Simulation summary

DFT (PBE) predicts that NiTlCl<sub>3</sub> in P6<sub>3</sub>/mmc has a ρ of 4.91 g/cm^3, an E<sub>hull</sub> (compound itself excluded from the hull) of 4 meV/atom and a cohesive energy E<sub>c</sub> of 3.03 eV per atom. r2SCAN+rVV10 gives BiLuO<sub>2</sub>Cl<sub>2</sub> in P4mm a ρ of 7.92 g/cm^3, an E<sub>hull</sub> (compound itself excluded from the hull) of 28 meV/atom and a cohesive energy E<sub>c</sub> of 5.03 eV per atom.